| Formula | Case | Method | Remark | Result |
|---|---|---|---|---|
| clean (111) facet of Rh | reaction Ru(tmm)(CO)3 → C7H5O3Ru* + H* (by C-H scission; Ru(tmm)(CO)3 = tricarbonyl(trimethylenemethane)ruthenium) at a full inhibitor layer of (dimethylamino)trimethylsilane (bound by SiMe3(NMe2) → SiC5H14N* + ½ H2; 2.0 per nm²), simulation cell cross-section 0.99 nm² | optB88-vdW//r²SCAN+rVV10 | not checked against measurements; its electronic state is in doubt; r2SCAN+rVV10's magnetism here may be an artefact | transition-state energy referenced to the reactants at infinite separation 0.38 eV; activation energy from the adsorbed state 1.30 eV; change in transition-state energy due to the inhibitor (inhibited − uninhibited, most favorable site on each) 3.03 eV; energy of the adsorbed products relative to the separated reactants -0.13 eV |
| Si(100)-(2×1), with one H on each dimer atom | reaction MoOCl4 → MoOCl3* + Cl* (opening one of the surface's Si-Si bonds), 1.18 nm² cell | optB88-vdW//r²SCAN+rVV10 | r2SCAN+rVV10 missed its lab check on barriers; a higher saddle may lie on the way; a spin crossing wasn't calculated; an unconfirmed saddle; its electronic state is in doubt; the path was followed in a higher electronic state | transition-state energy referenced to the reactants at infinite separation 0.22 eV |